| Compound | Case | Theory | Remark | Result |
|---|---|---|---|---|
| clean Ge(100)-p(2×2) with buckled dimers | C atom (bonded to H and 2 C; C-C 1.36 to 1.48 Å) of intact adsorbed Pt(MeCp)Me3, adsorbed at an areal density of 0.78/nm² | r2SCAN ΔSCF on r2SCAN+rVV10 geometries | not checked against measurements; partly dissociated, with a bond stretched by over 18%; at best metastable, as a reacted form is lower; less sure, as electrons probably drifted into a level that the hole pulls down | core-level C 1s binding-energy shift (relative to C bonded to H, 2 C and Pt in gaseous Pt(MeCp)Me3, 1.43, 1.43 and 2.33 Å from its heavy neighbours) -1.13 eV; final-state (screening) part of the C 1s shift (relative to C bonded to H, 2 C and Pt in gaseous Pt(MeCp)Me3, 1.43, 1.43 and 2.33 Å from its heavy neighbours) -1.76 eV |
| Ta<sub>2</sub>O<sub>5</sub> (amorphous, 4.7 surface OH per nm²) | C atom (bonded to H and 2 C; one of 5 alike) of intact adsorbed aniline, adsorbed at an areal density of 0.79/nm² | PBEsol ΔSCF on r2SCAN+rVV10 geometries | not checked against measurements; one small patch, and a learned potential made the glass; the surface is metastable, as it has a lower form | C 1s XPS binding-energy shift w.r.t. C bonded to H and 2 C in gas-phase benzenamine, averaged over 5 such atoms -0.49 eV |
| hydroxylated wurtzite ZnO(0001), with 5.6 bridging OH per nm² | C atom (bonded to 3 H and C) of intact adsorbed EtSH, coverage 0.92 per nm² | HSE06 ΔSCF on r2SCAN+rVV10 geometries | not checked against measurements; the slab has an unscreened polarization field; at best metastable, as a reacted form is lower; a bond of the surface opens | ΔE<sub>B</sub>(C 1s) relative to C bonded to 3 H and C in C2H5SH(g) -1.92 eV |
| Ru(0001), with a quarter layer of O in hcp hollows (2×2) | C atom (bonded to 2 F, and to 2 Ru of the surface) of intact adsorbed CF2, coverage 0.99 per nm² | PBEsol ΔSCF on r2SCAN+rVV10 geometries | not checked against measurements; at best metastable, as a reacted form is lower | work-function-corrected C 1s binding energy shift vs. C with 2 bonded F neighbours in CF<sub>2</sub> vapour (Φ of the adsorbate-free surface added) -5.89 eV |
| hydroxylated monoclinic ZrO<sub>2</sub>(-111) surface (4.5 bridging OH/nm²) | C atom (bonded to 3 H and C) of intact adsorbed RuCpEt(CO)2, adsorbed at an areal density of 0.75/nm² | PBEsol ΔSCF on r2SCAN+rVV10 geometries | not checked against measurements | core-level C 1s binding-energy shift (relative to C bonded to 3 H and C in gaseous RuCpEt(CO)2) -0.34 eV |
| hydroxylated bixbyite Y2O3(111), with 3.1 bridging OH per nm² | C atom (in C2H5Zn; bonded to 3 H and C) of the adsorbed product of the step O-H* + ZnEt2 → O-ZnEt* + C2H6, coverage 0.52 per nm² | HSE06 ΔSCF on r2SCAN+rVV10 geometries | not checked against measurements; the product may have lower forms | C 1s core-level shift (CLS) relative to C bonded to 3 H and C in gas-phase ZnEt2 -1.42 eV |
| amorphous Si<sub>3</sub>N<sub>4</sub> slab terminated by NH<sub>2</sub> (4.3 nm⁻²) and NH (4.3 nm⁻²) | C atom (in C4H8O; bonded to 2 H and 2 C; one of 2 alike) of reacted butanal (inserted into a surface Si-N bond), adsorbed at an areal density of 0.86/nm² | r2SCAN ΔSCF on r2SCAN+rVV10 geometries | not checked against measurements; one small patch, and a learned potential made the glass; the surface is metastable, as it has a lower form; other products may be lower | core-level C 1s binding-energy shift (relative to C bonded to 2 H and 2 C in gaseous butanal, a mean over 2 such atoms) -1.93 eV; initial-state part of the C 1s shift (relative to C bonded to 2 H and 2 C in gaseous butanal, a mean over 2 such atoms) -0.77 eV; final-state (screening) part of the C 1s shift (relative to C bonded to 2 H and 2 C in gaseous butanal, a mean over 2 such atoms) -1.16 eV |
| bare GaN(10-10) surface | C atom (in C4H10AlO; bonded to 3 H and C; one of 2 alike) of reacted AlMe2(OiPr) (split into C4H10AlO (on Ga and N) and CH3 (on Ga)), adsorbed at an areal density of 1.01/nm² | r2SCAN ΔSCF on r2SCAN+rVV10 geometries | not checked against measurements; other products may be lower | ΔE<sub>B</sub>(C 1s) vs. C bonded to 3 H and C in AlMe2(OiPr)(g) -0.57 eV; initial-state part of the C 1s shift (relative to C bonded to 3 H and C in gaseous AlMe2(OiPr)) 0.67 eV; final-state part of the C 1s core-level shift relative to C bonded to 3 H and C in gas-phase AlMe2(OiPr) -1.24 eV |